First-principles data

Q: What does RPBE//rev-vdW-DF2 give for an adlayer of NH on Al/Cu-terminated θ-CuAl2(101) (1.41 nm² cell) (remark: not checked against measurements)?
A: The ΔEf per adsorbate at 0.7 nm^-2 vs. NH3(g) and H2(g), mean is -0.29 eV, the ΔEf per adsorbate at 4.3 nm^-2 vs. NH3(g) and H2(g), mean is -0.40 eV, the ΔEf per adsorbate at 6.4 nm^-2 vs. NH3(g) and H2(g), mean is -0.30 eV and the ΔEf per adsorbate at 8.5 nm^-2 vs. NH3(g) and H2(g), mean is -0.25 eV.

Task: estimate the r2SCAN+rVV10//rev-vdW-DF2 result for Rh adatoms on a Rh(100) slab (lateral cell area: 1.16 nm²) (remark: not checked against measurements; at best metastable in rev-vdW-DF2; lies above a mixture of thinner and denser layers in rev-vdW-DF2).
Answer: average formation energy per adsorbate at a coverage of 15.5 nm⁻², relative to bulk Rh 0.15 eV